First-principles data

unpassivated diamond (100) 2×1 with symmetric dimers, C atom (bonded to H, N and C, and to C of the surface) of intact adsorbed pyridine, adsorbed at an areal density of 0.99/nm² by PBEsol ΔSCF on r2SCAN+rVV10 geometries (remark: not checked against measurements) => core-level C 1s binding-energy shift (relative to C bonded to H, N and C in gaseous pyridine) -0.41 eV
H-covered Ru(0001) (θ = 1 ML, fcc sites), C atom (in C16H41HfN4, which has no bond to the surface; bonded to 3 H and C; one of 8 alike) of reacted Hf(NEt2)4 (turned into C16H41HfN4 (with H from the slab, with no bond to the surface)), adsorbed at an areal density of 0.63/nm² by RPBE ΔSCF on r2SCAN+rVV10 geometries (remark: not checked against measurements; other products may be lower; the hole is probably overscreened in this small cell) => core-level C 1s binding-energy shift (relative to C bonded to 3 H and C in gaseous Hf(NEt2)4, after adding the adsorbate-free surface's work function) 0.22 eV
clean Al(111) surface, C atom (in CH3Al; bonded to 3 H and Al) of the adsorbed product of the step AlMe2* → AlMe* + Me* (earlier: AlMe3 monomer dissociates at its bond to Me), adsorbed at an areal density of 0.91/nm² by r2SCAN ΔSCF on r2SCAN+rVV10 geometries (remark: not checked against measurements; the product may have lower forms) => core-level C 1s binding-energy shift (relative to C bonded to 3 H and Al in gaseous AlMe3, after adding the adsorbate-free surface's work function) -1.69 eV, initial-state part of the C 1s shift (relative to C bonded to 3 H and Al in gaseous AlMe3, after adding the adsorbate-free surface's work function) 0.54 eV, final-state (screening) part of the C 1s shift (relative to C bonded to 3 H and Al in gaseous AlMe3, after adding the adsorbate-free surface's work function) -2.23 eV
bare monoclinic HfO2(-111), C atom (bonded to 3 H and C) of intact adsorbed EtCOOH, coverage 0.76 per nm² by r2SCAN ΔSCF on r2SCAN+rVV10 geometries (remark: not checked against measurements; at best metastable, as a reacted form is lower; a bond of the surface opens) => core-level C 1s binding-energy shift (relative to C bonded to 3 H and C in gaseous EtCOOH) -1.10 eV, initial-state part of the C 1s shift (relative to C bonded to 3 H and C in gaseous EtCOOH) 0.02 eV, final-state (screening) part of the C 1s shift (relative to C bonded to 3 H and C in gaseous EtCOOH) -1.12 eV
Ir(111), with a quarter layer of O in fcc hollows (2×2), C atom (bonded to H and 2 C; one of 4 alike) of intact adsorbed benzotriazole, coverage 0.98 per nm² by r2SCAN ΔSCF on r2SCAN+rVV10 geometries (remark: not checked against measurements; a charge-transfer final state, so the main line may lie higher) => core-level C 1s binding-energy shift (relative to C bonded to H and 2 C in gaseous benzotriazole, a mean over 4 such atoms, after adding the adsorbate-free surface's work function) -0.51 eV, final-state (screening) part of the C 1s shift (relative to C bonded to H and 2 C in gaseous benzotriazole, a mean over 4 such atoms, after adding the adsorbate-free surface's work function) -1.89 eV
H-terminated Ge(100)-(2×1) (one H per dimer atom), C atom (in C6H18N3Sn; bonded to 3 H and N; one of 6 alike) of the adsorbed product of the step Ge-H* + Sn(NMe2)4 → Ge-Sn(NMe2)3* + HNMe2, adsorbed at an areal density of 0.78/nm² by r2SCAN ΔSCF on r2SCAN+rVV10 geometries (remark: not checked against measurements; the product may have lower forms) => core-level C 1s binding-energy shift (relative to C bonded to 3 H and N in gaseous Sn(NMe2)4) -1.16 eV, initial-state part of the C 1s shift (relative to C bonded to 3 H and N in gaseous Sn(NMe2)4) 0.07 eV, final-state (screening) part of the C 1s shift (relative to C bonded to 3 H and N in gaseous Sn(NMe2)4) -1.23 eV
a-SiO2 with CH3 bonded to surface Si at 4.1 groups/nm², C atom (in a molecule with no bond to the surface; bonded to 3 H and C; 1.5 Å above the adsorbate-free surface's top heavy atom) of intact adsorbed (3-aminopropyl)triethoxysilane, adsorbed at an areal density of 0.69/nm² by HSE06 ΔSCF on r2SCAN+rVV10 geometries (remark: not checked against measurements; one small patch, and a learned potential made the glass) => core-level C 1s binding-energy shift (relative to C bonded to 3 H and C in gaseous APTES) -0.71 eV
bare Rh(111), C atom (in CH3Al; bonded to 3 H and Al) of the adsorbed product of the step AlMe2* → AlMe* + Me* (earlier: AlMe3 monomer dissociates at its bond to Me), coverage 1.01 per nm² by r2SCAN ΔSCF on r2SCAN+rVV10 geometries (remark: not checked against measurements; the product may have lower forms) => core-level C 1s binding-energy shift (relative to C bonded to 3 H and Al in gaseous AlMe3, after adding the adsorbate-free surface's work function) -0.82 eV, initial-state part of the C 1s shift (relative to C bonded to 3 H and Al in gaseous AlMe3, after adding the adsorbate-free surface's work function) 1.22 eV, final-state (screening) part of the C 1s shift (relative to C bonded to 3 H and Al in gaseous AlMe3, after adding the adsorbate-free surface's work function) -2.04 eV
clean (110)-oriented RuAl surface, C atom (bonded to 3 H and Pt; one of 2 alike) of intact adsorbed Pt(MeCp)Me3, adsorbed at an areal density of 1.00/nm² by RPBE ΔSCF on r2SCAN+rVV10 geometries (remark: not checked against measurements; partly dissociated, with a bond stretched by over 18%; at best metastable, as a reacted form is lower) => core-level C 1s binding-energy shift (relative to C bonded to 3 H and Pt in gaseous Pt(MeCp)Me3, after adding the adsorbate-free surface's work function) -1.38 eV
clean (0001) surface of hexagonal La2O3, C atom (bonded to 3 H and N; one of 2 alike) of intact adsorbed SiMe3(NMe2), adsorbed at an areal density of 0.83/nm² by HSE06 ΔSCF on r2SCAN+rVV10 geometries (remark: not checked against measurements; a little less sure, as it converged slowly) => core-level C 1s binding-energy shift (relative to C bonded to 3 H and N in gaseous SiMe3(NMe2)) -0.66 eV
Cl-terminated Si(100)-(2×1) (one Cl per dimer atom), C atom (in CH4Al; bonded to 3 H and Al) of reacted AlHMe2 (split into CH4AlCl (with Cl from the slab, on Cl) and CH3 (on Si)), adsorbed at an areal density of 0.85/nm² by HSE06 ΔSCF on r2SCAN+rVV10 geometries (remark: not checked against measurements; other products may be lower) => core-level C 1s binding-energy shift (relative to C bonded to 3 H and Al in gaseous AlHMe2) -1.22 eV
clean W(110) surface, C atom (bonded to H, N and C, and to W of the surface; one of 2 alike) of intact adsorbed imidazole, adsorbed at an areal density of 0.88/nm² by r2SCAN ΔSCF on r2SCAN+rVV10 geometries (remark: not checked against measurements) => core-level C 1s binding-energy shift (relative to C bonded to H, C and N in gaseous imidazole, a mean over 2 such atoms, after adding the adsorbate-free surface's work function) -1.48 eV, initial-state part of the C 1s shift (relative to C bonded to H, C and N in gaseous imidazole, a mean over 2 such atoms, after adding the adsorbate-free surface's work function) 1.86 eV, final-state (screening) part of the C 1s shift (relative to C bonded to H, C and N in gaseous imidazole, a mean over 2 such atoms, after adding the adsorbate-free surface's work function) -3.34 eV
bare monoclinic ZrO2(-111), C atom (in C4H9O; bonded to O and 3 C) of reacted tBuOH (split into C4H9O (on Zr) and H (on O)), coverage 0.75 per nm² by PBEsol ΔSCF on r2SCAN+rVV10 geometries (remark: not checked against measurements; other products may be lower) => core-level C 1s binding-energy shift (relative to C bonded to O and 3 C in gaseous tBuOH) -0.88 eV
bare Cu(100), C atom (bonded to 3 H and C; one of 2 alike) of intact adsorbed Ru(EtCp)2, coverage 0.99 per nm² by r2SCAN ΔSCF on r2SCAN+rVV10 geometries (remark: not checked against measurements; partly dissociated, with a bond stretched by over 18%) => core-level C 1s binding-energy shift (relative to C bonded to 3 H and C in gaseous Ru(EtCp)2, after adding the adsorbate-free surface's work function) -0.48 eV, initial-state part of the C 1s shift (relative to C bonded to 3 H and C in gaseous Ru(EtCp)2, after adding the adsorbate-free surface's work function) 1.32 eV, final-state (screening) part of the C 1s shift (relative to C bonded to 3 H and C in gaseous Ru(EtCp)2, after adding the adsorbate-free surface's work function) -1.80 eV
clean Ta(110) surface, C atom (in C14H17Ru; bonded to H, 2 C and Ru, and to Ta of the surface) of reacted Ru(EtCp)2 (split into C14H17Ru (on Ta) and H (on Ta)), adsorbed at an areal density of 0.81/nm² by RPBE ΔSCF on r2SCAN+rVV10 geometries (remark: not checked against measurements; other products may be lower) => core-level C 1s binding-energy shift (relative to C bonded to H, 2 C and Ru in gaseous Ru(EtCp)2, the lower in binding energy of 2 such, after adding the adsorbate-free surface's work function) -0.33 eV
pristine β-Si3N4(0001), C atom (bonded to H, O and 2 C) of intact adsorbed AlMe2(OiPr), adsorbed at an areal density of 0.67/nm² by HSE06 ΔSCF on r2SCAN+rVV10 geometries (remark: not checked against measurements; the surface is metastable, as it has a lower form; at best metastable, as a reacted form is lower) => core-level C 1s binding-energy shift (relative to C bonded to H, O and 2 C in gaseous AlMe2(OiPr)) 0.94 eV
clean Mo(110) surface, C atom (bonded to 2 F, and to 3 Mo of the surface) of intact adsorbed CF2, adsorbed at an areal density of 0.89/nm² by r2SCAN ΔSCF on r2SCAN+rVV10 geometries (remark: not checked against measurements; at best metastable, as a reacted form is lower) => core-level C 1s binding-energy shift (relative to C bonded to 2 F in gaseous CF2, after adding the adsorbate-free surface's work function) -6.96 eV, initial-state part of the C 1s shift (relative to C bonded to 2 F in gaseous CF2, after adding the adsorbate-free surface's work function) -0.91 eV, final-state (screening) part of the C 1s shift (relative to C bonded to 2 F in gaseous CF2, after adding the adsorbate-free surface's work function) -6.05 eV
hydroxyl-terminated α-Al2O3(0001) at a bridging OH coverage of 15.3 nm⁻², C atom (bonded to 3 H and C; one of 5 alike) of intact adsorbed Ta(OEt)5, adsorbed at an areal density of 0.73/nm² by r2SCAN ΔSCF on r2SCAN+rVV10 geometries (remark: not checked against measurements) => core-level C 1s binding-energy shift (relative to C bonded to 3 H and C in gaseous Ta(OEt)5) -0.88 eV, initial-state part of the C 1s shift (relative to C bonded to 3 H and C in gaseous Ta(OEt)5) -0.09 eV, final-state (screening) part of the C 1s shift (relative to C bonded to 3 H and C in gaseous Ta(OEt)5) -0.79 eV
h-BN in P63/mmc, substitutional C on the N site next to substitutional Mg on the B site (C_N–Mg_B), at the measured lattice, charge 0, atom: C with 2 B at 1.47 Å and 1 Mg at 2.11 Å, part of the defect by r2SCAN ΔSCF (remark: such values missed their lab check; less sure, as charge may have moved towards the hole) => core-level C 1s binding-energy shift (relative to C on N's site at charge -1) 3.57 eV, final-state (screening) part of the C 1s shift (relative to C on N's site at charge -1) -1.20 eV
clean (10-10)-oriented AlN surface, C atom (bonded to H and 2 C; 3.5 Å above the adsorbate-free surface's top heavy atom) of adsorbed Pt(MeCp)Me3 (with a ligand detached from its metal), adsorbed at an areal density of 1.08/nm² by HSE06 ΔSCF on r2SCAN+rVV10 geometries (remark: not checked against measurements; partly dissociated, with a bond stretched by over 18%) => core-level C 1s binding-energy shift (relative to C bonded to H, 2 C and Pt in gaseous Pt(MeCp)Me3, 1.43, 1.43 and 2.33 Å from its heavy neighbours) -1.00 eV
clean C54-TiSi2(001), C atom (in C6H18HfN3; bonded to 3 H and N; C-N 1.45 Å) of reacted HfCp(NMe2)3 (split into C6H18HfN3 (on Si and Ti) and C5H5 (on Ti)), adsorbed at an areal density of 0.64/nm² by PBEsol ΔSCF on r2SCAN+rVV10 geometries (remark: not checked against measurements; the thin slab distorts; the surface is metastable, as it has a lower form; other products may be lower; the hole is probably overscreened in this small cell; a charge-transfer final state, so the main line may lie higher) => core-level C 1s binding-energy shift (relative to C bonded to 3 H and N in gaseous HfCp(NMe2)3, after adding the adsorbate-free surface's work function) -0.64 eV
bare Co(0001), C atom (in C2H5Zn; bonded to 3 H and C) of the adsorbed product of the step ZnEt2 → ZnEt* + Et*, coverage 1.19 per nm² by RPBE ΔSCF on r2SCAN+rVV10 geometries (remark: not checked against measurements; the product may have lower forms; the hole is probably overscreened in this small cell; a charge-transfer final state, so the main line may lie higher) => core-level C 1s binding-energy shift (relative to C bonded to 3 H and C in gaseous ZnEt2, after adding the adsorbate-free surface's work function) -0.97 eV
nitrided SiO2 on the polar faces of 4H-SiC, C atom (bonded to 1 H at 1.10 Å and 3 Si at 1.90 to 2.15 Å; 2.2 Å from the defect's centre; 0.9 Å into the amorphous SiO2 from the interface at the Si face (0001) of 4H-SiC) at an O vacancy (charge +1; spin moment 1 μB; 2.0 Å into the amorphous SiO2 from the interface at the Si face (0001) of 4H-SiC) in a stack by r2SCAN ΔSCF on HSE06 geometries (remark: atoms' shifts narrowly missed their lab check; one small model of the interface; the mean of any spin-split line; atoms move off their sites; the carrier is trapped on other atoms nearby) => core-level C 1s binding-energy shift (relative to the same atom without the defect) 0.37 eV
distorted cubic TaN(100) without adsorbates, C atom (bonded to 3 H and N; one of 10 alike) of intact adsorbed Ta(NMe2)5, adsorbed at an areal density of 0.65/nm² by RPBE ΔSCF on r2SCAN+rVV10 geometries (remark: not checked against measurements; the thin slab distorts; the surface is metastable, as it has a lower form; partly dissociated, with a bond stretched by over 18%; the slab is probably too thin, so it may be 0.4 eV off) => core-level C 1s binding-energy shift (relative to C bonded to 3 H and N in gaseous Ta(NMe2)5, after adding the adsorbate-free surface's work function) -1.41 eV
bare GaN(10-10), C atom (bonded to 2 H, C and S) of intact adsorbed EtSH, coverage 1.01 per nm² by r2SCAN ΔSCF on r2SCAN+rVV10 geometries (remark: not checked against measurements; at best metastable, as a reacted form is lower) => core-level C 1s binding-energy shift (relative to C bonded to 2 H, C and S in gaseous EtSH) -0.44 eV, initial-state part of the C 1s shift (relative to C bonded to 2 H, C and S in gaseous EtSH) 1.16 eV, final-state (screening) part of the C 1s shift (relative to C bonded to 2 H, C and S in gaseous EtSH) -1.60 eV
gaseous butanol (BuOH), C atom (bonded to 2 H and 2 C; C-C 1.51 to 1.52 Å), isolated gas-phase molecule by all-electron r2SCAN ΔSCF on r2SCAN+rVV10 geometries => core-level C 1s binding-energy shift (relative to C bonded to 4 H in gaseous CH4) -0.37 eV
a-Ta2O5 (4.7 OH/nm²), C atom (in C2H5Al; bonded to 2 H, C and Al) of the adsorbed product of the step O-H* + O-AlEt2* → (O)2AlEt* + C2H6 (earlier: AlEt3 monomer binds at O-H and loses Et as C2H6), adsorbed at an areal density of 0.79/nm² by HSE06 ΔSCF on r2SCAN+rVV10 geometries (remark: not checked against measurements; one small patch, and a learned potential made the glass; the surface is metastable, as it has a lower form; the product may have lower forms) => core-level C 1s binding-energy shift (relative to C bonded to 2 H, C and Al in gaseous AlEt3) -1.15 eV
4H-SiC, substitutional As on the Si site next to substitutional B on the Si site (As_Si–B_Si), 4H polytype, charge 0, on the Si site with 4 C at 1.88 to 1.89 Å and the Si site with 4 C at 1.89 to 1.90 Å, atom: C with 1 B at 1.77 Å, 2 Si at 1.90 to 1.91 Å and 1 As at 1.93 Å, 1.8 Å from the defect by HSE06 ΔSCF on r2SCAN geometries (remark: such values missed their lab check) => core-level C 1s binding-energy shift (relative to the same site in the perfect crystal) 0.59 eV, core-level C 1s binding-energy shift (relative to the mean over C's sites in the perfect crystal) 0.61 eV